First-principles data

At the r2SCAN+rVV10 level, a surface Ni atom (bonded to 5 Si, and to Al of the adsorbate; 0.1 Å below the adsorbate-free surface's top heavy atom) beside reacted AlEt3 (split into C4H10Al (on Ni) and C2H5 (on Si)) on clean (010)-oriented NiSi surface (Pnma convention, b shorter than a and c) (areal coverage of 0.89 per square nanometer) (remark: the thin slab distorts; the surface is metastable, as it has a lower form; other products may be lower) shows a shortest bond length Ni-Si of 2.27 Å, a longest bond length Ni-Si of 2.57 Å and a bond length Ni-Al (to the adsorbate) of 2.46 Å.
At the r2SCAN+rVV10 level, Pt(MeCp)Me3 adsorbed on hydroxylated monoclinic ZrO2(-111), with 4.5 bridging OH per nm² (undissociated, 0.75 molecules/nm²) shows a shortest bond from adsorbate C to surface Zr of 2.87 Å, a largest change in Pt-C bond length on adsorption of 0.020 Å and a largest change in C-C bond length on adsorption of 0.016 Å.
According to LDA on rescaled PBEsol geometries, the densely packed, square-faceted A step on the (111) facet of CoSi₂ (cobalt disilicide) (CaF2-type, no reconstruction, vicinal (113) with 5.4 Å wide terraces ending in a complete Si-Co-Si trilayer, step one trilayer high, 2nd-lowest-energy edge (PBEsol, mid-range μ), stoichiometric, minimum edge CN = 5 on Si) (remark: such dipoles came out smaller than the few measured ones) has a step dipole moment per period (positive if it lowers the work function) of 0.079 D.
According to r2SCAN meta-GGA, polar orthorhombic (Pca21) ZrO₂ with Al on 6.25% of the cation sites and compensating vacancies on 1.56% of the O sites (fully relaxed, one Zr₃₀Al₂O₆₃ SQS, uniform shift-across (SA) switching path through Pbcm, O passing through the cation planes) (remark: the same calculation in r2SCAN+rVV10 missed its lab check; real films switch at far lower fields) has an intrinsic coercive field from the path's steepest slope (forward) of 16.5 MV/cm and an intrinsic coercive field from the path's steepest slope (backward) of 13.3 MV/cm.
At the DD-PBE0 on HSE06 geometries level, a Ti vacancy defect in antiferrodistortive STO (charge -3, spin 1/2, about C1 symmetry, nucleus: Sr with 12 O at 2.44 to 2.97 Å, 2.44 Å from the atom with the most spin, mean of 2 alike) (remark: this charge is never the stable one; some of the distortion may be the host's own) shows a quadrupole coupling eQVzz/h of ⁸⁷Sr of -31.1 MHz and a net spin on the atom (in its Voronoi cell) of -0.004 electrons.
According to r2SCAN meta-GGA, an O atom (bonded to 4 In at 2.08 to 2.60 Å) in amorphous indium gallium oxide with an atomic In:Ga ratio of 3:1 (pristine structure from quench run 3) (remark: such values missed their lab check; a learned potential made the glass) has a quadrupole coupling C_Q of ¹⁷O of 2.83 MHz and a field-gradient asymmetry η of 0.40.
According to HSE06 (partly with r2SCAN force constants) + T-matrix and Boltzmann transport, O-site P in α-aluminum oxide (charge state +5, off-site P (interstitial–vacancy-like), free-carrier scattering neglected, defect concentration 1×10²⁰ cm⁻³) (remark: the same calculation in r2SCAN missed its lab check on dopants that give free carriers; the defect's scattering is probably a little low) has a mean phonon-defect scattering rate from the force-constant change alone (2 THz) of 5.1 ns⁻¹, a mean phonon-defect scattering rate from the force-constant change alone (3 THz) of 30 ns⁻¹, a mean phonon-defect scattering rate from the force-constant change alone (4 THz) of 180 ns⁻¹, a mean phonon-defect scattering rate from the force-constant change alone (6 THz) of 380 ns⁻¹, a mean phonon-defect scattering rate from the force-constant change alone (8 THz) of 330 ns⁻¹ and a mean phonon-defect scattering rate from the force-constant change alone (12 THz) of 320 ns⁻¹.
At the RPBE level, a substitutional Sb impurity in ferrite (iron) (remark: this method missed its lab check) shows an isotropic principal value of the elastic dipole (positive if it expands the crystal) of 12.6 eV.
According to rev-vdW-DF2, the reaction CCN* → C2* + N* on Si-terminated IrSi(011) (axes b < a < c) (remark: this method missed its lab check; a much lower path may exist) has an activation barrier from the adsorbed reactant of 2.81 eV.
According to DFT (PBEsol), Ba₅Al₅Sn [No. 187] (geometry optimized at the r²SCAN level) has a ballistic conductance per area (across the (0001) plane) of 0.174 ×10¹⁵ S/m², a ballistic conductance per area (across the (10-10) plane) of 0.157 ×10¹⁵ S/m², a ballistic conductance per area (across the (11-20) plane) of 0.164 ×10¹⁵ S/m² and a ballistic conductance per area (across the (10-11) plane) of 0.175 ×10¹⁵ S/m².
According to TASK on r2SCAN+rVV10 geometries, a shorted capacitor of wurtzite Al0.67Sc0.33N (0001) between Pt(111) electrodes (8 cation planes thick, ordered alloy with zigzag chains of the rarer cation, fcc Pt strained to fit the film, abrupt single-domain model, with Si in place of all the outermost cations at its top interface, polarized toward the top interface) (remark: not checked against measurements; an electrode reconstructed) has an out-of-plane electric field in the film (negative if it opposes the polarization) of 4.2 MV/cm.
According to HSE06-D3(BJ)//r2SCAN+rVV10, the reaction N-H* + Hf(OtBu)4 → N-Hf(OtBu)3* + tBuOH (Hf(OtBu)4 = tetrakis(tert-butoxo)hafnium) at a full inhibitor layer of butanal (bound by butanal → C4H8O*; 0.9 per nm²) on a-Si₃N₄ with 4.3 NH₂/nm² and 4.3 NH/nm² (1.16 nm² of surface per supercell) (remark: not checked against measurements; its edge-sharing tetrahedra may be unusually reactive; one patch of a glass that a learned potential made; the separated products may be too high; the slab has a lower form) has a reaction energy (from the separated reactants to the separated products) of -0.75 eV.